Simulation summary

Calculations on CsRbTlInTe2 in No. 6 with r²SCAN+SOC yield a mixing enthalpy with respect to Pm Cs2TlInTe2 and Pm Rb2TlInTe2 of -1.614 meV atom⁻¹.